DFT results

## YPd12B4 (Im-3)
r2SCAN meta-GGA results
Re(ε) at 633 nm: -5.0
optical dielectric constant (imaginary part, 633 nm): 22

## Hf$_4$AlSnN$_2$ (hafnium aluminum tin nitride) (P$\bar{6}$m2)
r2SCAN meta-GGA results
Re(ε) at 633 nm: 2.3
optical dielectric constant (imaginary part, 633 nm): 18

## Ba2Pt4InAs3 (P-4m2)
r2SCAN meta-GGA results
Re(ε) at 633 nm: -3.1
optical dielectric constant (imaginary part, 633 nm): 14

## Ru-Ir-Ga compound RuIr$_4$Ga$_5$ (P4/mmm)
r2SCAN meta-GGA results
Re(ε) at 633 nm: 1.6
optical dielectric constant (imaginary part, 633 nm): 16

## Sr-Sc-Zn-Sn compound Sr$_2$ScZn$_3$Sn$_4$ (P$\bar{4}$m2)
r2SCAN meta-GGA results
Re(ε) at 633 nm: 0.95
optical dielectric constant (imaginary part, 633 nm): 21

## Ba-Y-Zn compound BaYZn$_2$ (P4/mmm)
r2SCAN meta-GGA results
Re(ε) at 633 nm: -2.0
optical dielectric constant (imaginary part, 633 nm): 16

## La$_2$Cu$_3$Si (lanthanum copper silicide) (Fmmm)
r2SCAN meta-GGA results
Re(ε) at 633 nm: -7.8
optical dielectric constant (imaginary part, 633 nm): 15

## Rh2SnSi (Pmmn)
r2SCAN meta-GGA results
Re(ε) at 633 nm: -1.2
optical dielectric constant (imaginary part, 633 nm): 14

## Sr-Al-Sn compound Sr$_3$Al$_2$Sn$_3$ (Cmcm)
r2SCAN meta-GGA results
Re(ε) at 633 nm: 12
optical dielectric constant (imaginary part, 633 nm): 18

## Cu$_{12}$GaGe$_3$ (copper gallium germanide) (P4/mmm)
r2SCAN meta-GGA results
Re(ε) at 633 nm: -19
optical dielectric constant (imaginary part, 633 nm): 6.5

## Nb-V-Ni compound Nb$_2$V$_3$Ni (P6$_3$/mmc)
r2SCAN meta-GGA results
Re(ε) at 633 nm: 1.1
optical dielectric constant (imaginary part, 633 nm): 31

## YCo$_2$Sb$_2$ (yttrium cobalt antimonide) (P4/nmm)
r2SCAN meta-GGA results
Re(ε) at 633 nm: 2.5
optical dielectric constant (imaginary part, 633 nm): 15

## Fe3Ge (Pm-3m)
r2SCAN meta-GGA results
Re(ε) at 633 nm: -7.6
optical dielectric constant (imaginary part, 633 nm): 23

## Ba2AuZnSn2 (P-6m2)
r2SCAN meta-GGA results
Re(ε) at 633 nm: -2.8
optical dielectric constant (imaginary part, 633 nm): 16

## LaPdAg (Pnma)
r2SCAN meta-GGA results
Re(ε) at 633 nm: -0.28
optical dielectric constant (imaginary part, 633 nm): 13

## Ti$_5$Ga$_2$As (titanium gallium arsenide) (Amm2)
r2SCAN meta-GGA results
Re(ε) at 633 nm: -0.79
optical dielectric constant (imaginary part, 633 nm): 21